r2SCAN+rVV10 predicts that the reaction O-H* + GaMe3 → O-GaMe2* + CH4 (GaMe3 = trimethylgallium) at a full inhibitor layer of aniline (bound by aniline + OH* → C6H6N* + H2O; 4.2 per nm²) on amorphous HfO2 with 6.7 OH/nm² (lateral cell area: 1.19 nm²) (remark: one patch of a glass that a learned potential made) has a q_Bader of the reacting H atom at the transition state of 0.43 e, a q_Bader of the reacting Ga atom at the transition state of 1.44 e and a q_Bader of the reacting C atom at the transition state of -0.48 e.
transition-state theory on r2SCAN+rVV10 predicts that the reaction MoCl5 → MoCl4* + Cl* at a full inhibitor layer of isopropanol (bound by iPrOH → C3H7O* + ½ H2; 5.0 per nm²) on bare TiN(100) (1.78 nm² cell, gas at 10 Pa) (remark: not checked against measurements; a product has no bond to the surface, and might desorb; each molecule is taken to wait as the bound ion; from a constrained structure, not a true saddle; with estimated vibrations) has a log10 of the reverse rate constant in s⁻¹ at 400 °C of 10.0.